Calculated properties

Ta$_{2}$ZrC$_{3}$ (space group #164) by r2SCAN -> density 11.59 g/cm³, energy above competing phases 0 meV/atom, cohesive energy 8.24 eV/atom, states at Fermi level 0.27 per eV per atom
Ru$_{2}$BaP$_{2}$ (space group #139) by r2SCAN -> density 6.69 g/cm³, cohesive energy 5.36 eV/atom, states at Fermi level 0.321 per eV per atom
Al$_{15}$Ga$_{16}$Si$_{2}$As$_{31}$ (space group #160), (11$\bar{2}$0) facet by r2SCAN -> surface energy 0.79 J/m2
graphite (C) (space group P63/mmc) by r2SCAN+D4 -> shear modulus 119 GPa, Young's modulus 286 GPa; vs experimental value: shear modulus = 9.7 GPa (graphite, polycrystal, 298 K, isotropic graphite, extrapolated to zero porosity), Young's modulus = 1000 GPa (graphite, single crystal, whisker, tensile modulus along whisker axis)
ZrHf$_{2}$YN$_{4}$ (space group #194), (10$\bar{1}$0) facet by r2SCAN -> surface energy 1.89 J/m2
RhGa$_{3}$O$_{6}$ (space group #11), (100) facet by r2SCAN (remark: on (100), O next to Rh, H to O) -> energy of H2O's fragments side by side in the try's functional -0.77 eV
caesium silver antimony bromide double perovskite, neutral Br monovacancy, Br-rich conditions by r2SCAN+rVV10 -> defect formation energy 2.31 eV
AlInSb$_{2}$ (space group #122) by r2SCAN+rVV10 -> calculated least direct gap 1.09 eV
Cu2CdGeO4 (space group I-42m) by r2SCAN+rVV10 -> net moment 0.00 μB/atom
BiSm$_{2}$SbO$_{7}$ (space group #20) by r2SCAN (remark: 4f moments left out) -> net moment 0.00 μB/atom
Cd$_{4}$Te$_{2}$SeS (space group #82) by HSE06+D3 -> calculated least direct gap 1.64 eV, calculated band gap with spin-orbit coupling 1.46 eV, density 5.73 g/cm³, energy above competing phases 13 meV/atom
CdMgSr$_{2}$Sb$_{2}$Te (space group #160) by r2SCAN+rVV10 -> energy of formation -1.15 eV/atom
Ta$_{3}$O$_{7}$I (space group #63), Zr-on-Ta substitution by a hydrogen-like model (on r2SCAN+rVV10's band mass) (remark: a hydrogen-like estimate) -> dopant acceptor level above the valence-band top 0.00 eV, defect's deepest level, from the nearer band edge 0.00 eV
Al$_{2}$GaScCa$_{4}$O$_{10}$ (space group #14) by HSE06 -> net moment 0.00 μB/atom
Ba12Mg2ZrAs8Se4 (space group P2) by r2SCAN+rVV10 -> calculated least direct gap 0.94 eV
AlFe$_{2}$B$_{4}$ (space group #71) by r2SCAN -> energy of formation -0.12 eV/atom
wurtzite-derived cadmium germanium nitride, (100) facet by r2SCAN+rVV10 -> semilocal electron affinity 4.53 eV, semilocal ionisation energy 5.99 eV
Al$_{11}$Rb$_{3}$O$_{18}$ (space group #11) by r2SCAN+rVV10 -> net moment 0.00 μB/atom
Al$_{2}$Mg$_{2}$Si$_{6}$C$_{7}$O$_{3}$ (space group #164), (01$\bar{1}$7) facet by r2SCAN+rVV10 (remark: may be polar) -> surface energy 2.97 J/m2
InHgAsSe (space group #160) by HSE06 -> calculated band gap 0.20 eV
Os4GeSi3 (space group R-3m), (01-18) surface by r2SCAN -> surface energy 1.73 J/m2
NbHfC (space group #156), neutral C monovacancy by r2SCAN -> change of the net moment by a vacancy -9.35 μB
TiTaN2 (space group R3m) by r2SCAN -> volume 10.2 Å³/atom
Mo$_{2}$In$_{3}$S$_{7}$ (space group #174) by optB86b-vdW -> density 4.65 g/cm³, energy above competing phases 39 meV/atom